A neutral Ca vacancy in CaYNi2As2 [P-3m1] (24-atom cell, from the pure elements) was studied in WC (remark: doubtful: it includes the strain energy of another functional's geometry), where its formation enthalpy equals 4.09 eV. NaCr$_3$O$_8$ [C2/m, No. 12] was studied in DFT-r2SCAN, where its maximum local spin moment equals 2.395 μ_B. Within PET-MAD-S 1.6 (machine-learned potential), MgY$_2$Zn$_3$Cd [Cm, No. 8] is found to have an isotropic shear modulus μ (Hill approximation) of 29.58 GPa, an isotropic Young's modulus in the Voigt–Reuss–Hill (VRH) scheme of 76.44 GPa, a frequency of the highest optical mode at Γ in the computed cell of 267.8 cm^-1, a formation energy referenced to the C2/m phases of MgY$_2$Zn$_4$ and MgY$_2$Cd$_4$ of 18.23 meV/atom, a VRH Poisson's ratio of 0.292 and an aggregate compressional wave velocity V$_P$ of 4.170 km/s. A (010) slab of Mg$_2$NiGa$_3$ [Cmcm, No. 63] (8.5 Å film) was studied in DFT-HSE06 (remark: doubtful), where its density of states N(E) averaged over approximately E$_F$ ± 0.2 eV equals 0.307 states/eV per atom.